[r²SCAN] substitutionally Pb-doped Σ9 (221)[11̄0] symmetric tilt boundary in fcc Cu, one Pb atom per 0.39 nm² of GB area, tension normal to the GB at 0 K, lateral lattice parameters fixed, 80-site bicrystal, minimum width 5.1 Å, GB spacing 12 Å (remark: not checked against measurements): last normal stress before it first gives way = 1.1 GPa